DFT results

Zn3Cd2Mg2S7 (Cm, No. 8)
functional: MS1
remark: doubtful: it includes the strain energy of another functional's geometry
formation energy per atom: -0.96 eV atom⁻¹

AlRh3Pt (Imm2, No. 44)
functional: optPBE-vdW
formation energy per atom: -0.38 eV atom⁻¹

AgIn3Sb3 (I4mm)
functional: hybrid DFT (HSE06)
remark: doubtful: it includes the strain energy of another functional's geometry
formation energy per atom: 0.14 eV atom⁻¹

LiAgBi2Se4 (P2/m)
functional: BEEF-vdW
remark: doubtful: it includes the strain energy of another functional's geometry
formation energy per atom: -0.49 eV atom⁻¹

ZnSr2O2Cl2 (C2/m, No. 12)
functional: DFT-PBEsol
formation energy per atom: -2.33 eV atom⁻¹

Fe2ClI5 (Amm2)
functional: r²SCAN+rVV10
formation energy per atom: -0.60 eV atom⁻¹

ordered Ba0.5Sr0.5Cl2 (P4/mmm, No. 123)
functional: RPA@r²SCAN
formation energy per atom: -2.89 eV atom⁻¹

InVTiC (P6_3mc, No. 186)
functional: hybrid DFT (HSE06)
formation energy per atom: -0.64 eV atom⁻¹

TiAg2F6 (P-31m, No. 162)
functional: DFT-PBEsol
formation energy per atom: -2.29 eV atom⁻¹

TiIrCoAl (F-43m)
functional: MACE-MPA-0 (machine-learned potential)
formation energy per atom: -0.80 eV atom⁻¹

ordered PtIn0.75Ga0.25 (I4/mmm, No. 139)
functional: DFT-PBEsol
formation energy per atom: -0.39 eV atom⁻¹

AlRu5Ta4 (P4/mmm, No. 123)
functional: DFT (r2SCAN)
formation energy per atom: -0.50 eV atom⁻¹

Hf4N3 (C2/m, No. 12)
functional: DFT-PBEsol
remark: doubtful: two programs disagree under PBEsol
formation energy per atom: -1.66 eV atom⁻¹

Pb3GeHg2Te6 (Cmmm, No. 65)
functional: MACE-MPA-0 (machine-learned potential)
formation energy per atom: -0.21 eV atom⁻¹

CuCN2 (R-3m, No. 166)
functional: PET-OMAD-S (machine-learned potential)
formation energy per atom: 0.32 eV atom⁻¹

Ga3Cu3Ag (I4mm, No. 107)
functional: hybrid DFT (HSE06)
formation energy per atom: -0.04 eV atom⁻¹

Ti2PdNiGa4 (Amm2)
functional: DFT-PBEsol
formation energy per atom: -0.51 eV atom⁻¹

PdCu3Co4 (P-6m2, No. 187)
functional: DFT-PBEsol
formation energy per atom: 0.14 eV atom⁻¹

ordered CdS0.5Te0.5 (R3m, No. 160), R3m order with 12% unlike pairs
functional: DFT (r2SCAN)
formation energy per atom: -0.63 eV atom⁻¹

ordered Hf0.5Zr0.5NiAuAl (P3m1, No. 156)
functional: MS-PBEl
formation energy per atom: -0.69 eV atom⁻¹

In4NAs3 (Pmm2, No. 25)
functional: hybrid DFT (HSE06)
remark: doubtful: it includes the strain energy of another functional's geometry
formation energy per atom: -0.15 eV atom⁻¹

Li4CaP2 (R-3m, No. 166)
functional: DFT (r2SCAN)
formation energy per atom: -0.98 eV atom⁻¹

Pt3Zn2 (R-3m, No. 166)
functional: PET-OMat-S (machine-learned potential)
formation energy per atom: -0.19 eV atom⁻¹

Cd3Ag3Mg2 (P-6m2, No. 187)
functional: PET-OMAD-S (machine-learned potential)
formation energy per atom: -0.15 eV atom⁻¹